Computed values

| Formula | Space group | Theory | Result |
|---|---|---|---|
| Li2MnP2O7 | No. 14 | r²SCAN+U | spontaneous magnetization 0.44 T |
| SrMn2Al9 | No. 191 | r2SCAN | spontaneous magnetization 0.19 T; spin polarization P at the Fermi energy -40 % |